DFT results

Formula, Symmetry, Method, Volume [Å³ per atom]
La₃Tl₃Se₂STe₃, Cm, OFR2, 33.3
CdHg2MgSSe3, Pm, r2SCAN, 27.6